Simulation summary

Task: estimate the RPBE//rev-vdW-DF2 result for the H-transfer step from adsorbed CH3N(CH)CH2 to the Ir(111) surface, CH3N(CH)CH2* → CH3N(C)CH2* + H* (remark: not checked against measurements).
Answer: reaction energy (each species adsorbed separately) 0.06 eV

Q: What does HSE06 ΔSCF on r2SCAN+rVV10 geometries give for a C atom (in C4H12N, which has no bond to the surface; bonded to 2 H, N and C; one of 2 alike) of reacted HNEt2 (turned into C4H12N (with H from the slab, with no bond to the surface)) on α-cristobalite SiO2(101) with 4.9 single silanols per nm² (coverage 0.61 per nm²) (remark: its lab check passed, but had no case like this; other products may be lower)?
A: The core-level C 1s binding energy (from the vacuum level of the adsorbate-free surface, calibrated to one measured line) is 292.08 eV.

Q: What does transition-state theory on rev-vdW-DF2//r2SCAN+rVV10 give for the etch step (*N)2SiF2 + HF(g) → (*N)SiF3 + *NH (HF breaking the Si-N back bond, with a neighbouring group of the surface as the proton's relay; once the site has reacted with 1 HF; the site also has a dative bond to *NH) on amorphous Si3N4 surface terminated with 4.3 NH2 and 4.3 NH per nm² (at the Si that starts bonded to F at 1.64, F at 1.68, N at 1.86, N at 1.96 and N at 1.97 Å, whose 1.86 Å bond breaks, 1.16 nm² cell) (remark: r2SCAN+rVV10 missed its lab check on barriers; its edge-sharing tetrahedra may be unusually reactive; one patch of a glass that a learned potential made; one site of one small amorphous model; the surface is metastable, as it has a lower form)?
A: The log10 of the rate of crossing the barrier in s⁻¹ (from the gas at 1 Torr, per free site, 250 °C) is -1.3, the log10 of the rate of crossing the barrier in s⁻¹ (from the gas at 1 Torr, per free site, 600 °C) is 0.3, the log10 of the rate constant of crossing the barrier in s⁻¹ (from the adsorbed state, 25 °C) is -9.7, the log10 of the rate constant of crossing the barrier in s⁻¹ (from the adsorbed state, 250 °C) is -0.1 and the log10 of the rate constant of crossing the barrier in s⁻¹ (from the adsorbed state, 600 °C) is 5.0.

Q: What does DFT-r2SCAN give for an O atom (bonded to 3 In; to 4 In without the defect; 3.28 Å from the defect) at an O vacancy (charge 0; the missing O was bonded to 4 In; nearest metals In at 1.8 Å, In at 2.0 Å, In at 2.6 Å, In at 3.0 Å and In at 3.7 Å) in In2O3 with an amorphous structure (remark: such values missed their lab check; a learned potential made the glass; it may ionize in a larger cell)?
A: The quadrupole coupling C_Q of ¹⁷O is 4.09 MHz and the field-gradient asymmetry η is 0.15.

Task: estimate the DFT-HSE06 result for substitutional N at the O site in a-InGaZnO with In:Ga:Zn = 2:1:3 (at an O site originally bonded to Zn at 1.94 Å, Zn at 1.97 Å, In at 2.12 Å, In at 2.27 Å, Fermi level at the conduction band minimum, against ½N2 and ½O2) (remark: a learned potential made the glass; not checked against measurements, and a related check on crystals missed; one site in one model).
Answer: formation energy (charge +1) 5.63 eV and formation energy (charge -1) 4.06 eV

Q: What does r2SCAN + T-matrix give for Fe on In's site in zinc-blende InP [F-43m] (neutral, 5 unpaired electrons) (remark: not checked against measurements; leaves out scattering by the defect's spin or reorientation)?
A: The resonant phonon-scattering frequency is 2.9 THz.

Q: What does RPBE//rev-vdW-DF2 give for SiI3N(C(CH3)(NCH(CH3)2))(CH(CH3)2)* → iPr-amd* + SiI3* on the Ni-terminated δ-Ni2Si(100) surface (axes b < a < c) (iPr-amd: N,N'-diisopropylacetamidinate) (remark: the path may rise further; only an estimate, as no saddle converged; further bonds break past the saddle)?
A: The energy of the transition state relative to the gas-phase reactant is 0.61 eV.

Q: What does r2SCAN+rVV10 give for a Pca2_1 ZrO2 (010) slab in vacuum (6 cation layers) (polar axis c, with 1 × (O added as a peroxide) on each face per 27 Å² cell) (remark: not checked against measurements)?
A: The mean cation Bader charge in cation layer 1 (counted from the surface, mean of both faces) is 2.62 e, the mean cation Bader charge in cation layer 2 (counted from the surface, mean of both faces) is 2.67 e and the mean cation Bader charge in cation layer 3 (counted from the surface, mean of both faces) is 2.68 e.